Computed values

With r²SCAN-D4//PBE0-D3(BJ), we obtain for the gas-phase reaction AlF3(NH3) → AlF3 + NH3 (remark: this method missed its lab check) a BDE_298 of 168.8 kJ/mol.
Calculations on HfCl4 adsorbed on a-InGaZnO₄ slab with 6.9 surface OH per nm² (1.16 nm² surface unit cell) with transition-state theory on rev-vdW-DF2//r²SCAN+rVV10 (remark: not checked against measurements; includes a rearrangement of the surface; one patch of a glass that a learned potential made; the adsorbed molecule has a nearly broken bond; the slab has a lower form) yield an Arrhenius activation energy of molecular desorption at 250 °C of 2.71 eV, a log10 of the rate constant for non-dissociative desorption in s⁻¹ at 150 °C of -13.7, a log10 of the rate constant for non-dissociative desorption in s⁻¹ at 250 °C of -7.5, a log10 of the rate constant for non-dissociative desorption in s⁻¹ at 350 °C of -3.3 and a log10 of the rate constant for non-dissociative desorption in s⁻¹ at 450 °C of -0.3.
Calculations on the reaction Co(Cp)* → Co(cyclo[CCHCHCHCH])* + H* on Al/Co-terminated CoAl(110) with harmonic transition-state theory on optB88-vdW//rev-vdW-DF2 (remark: the same calculation in rev-vdW-DF2 missed its lab check on barriers) yield a log10 k_fwd (s⁻¹) at 200 °C of 1.0, a log10 k_fwd (s⁻¹) at 300 °C of 2.9, a log10 k_fwd (s⁻¹) at 400 °C of 4.3 and a base-10 logarithm of the per-site reverse rate constant in s⁻¹ at 300 °C and unit coverages of 6.6.
Calculations on K on Ge's site in diamond-cubic Ge [Fd-3m] with r²SCAN with HSE06 band edges (remark: a further charge may be stable; a charge may not be stable; this method missed its lab check) yield a lowest stable net charge of -3 e.
With one-shot HSE06 on r²SCAN+rVV10 orbitals and geometries, we obtain for an unsupported (001) nanosheet comprising 6 cationic layers of orthorhombic Pbcn-ZrO₂ (reference cell for hkl: 5.0 × 5.6 × 5.2 Å, adsorbate loading per face: 2 H₂O per 28 Å²) (remark: the same calculation in r2SCAN+rVV10 missed its lab check; the Pbcn crystal isn't quite a minimum; it may have no barrier to the lower form; only metastable) a surface energy per unit area (mean of both faces, relative to the crystal and free H2O at 0 K) of -0.13 J/m2.
With optB88-vdW//rev-vdW-DF2, we obtain for Ru(C2H5)Cp(CO)2 adsorbed on Ru(0001) precovered with 7.5 O per nm² (1.59 nm² surface supercell) (remark: the same calculation in rev-vdW-DF2 missed its lab check on clean surfaces; an adsorbed state may be short-lived) an E_ad (negative = bound) of -1.68 eV and a ΔE_ads relative to the clean surface (positive = weaker adsorption) of 0.97 eV.
With r²SCAN+rVV10//rev-vdW-DF2, we obtain for the bond scission of adsorbed C₂H₆ that gives C₂H₅* and H* on platinum (111) (remark: not checked against measurements) a reaction energy with each species adsorbed separately of -0.37 eV.
With optB88-vdW//rev-vdW-DF2, we obtain for the reaction Mo(CH3NCH2)(N(CH3)2)* → Mo(N(CH3)2)* + CH3NCH2* on Si-terminated Mo3Si(110) (remark: the same calculation in rev-vdW-DF2 missed its lab check) a forward barrier E_a,fwd, referenced to the adsorbed reactant of 1.17 eV.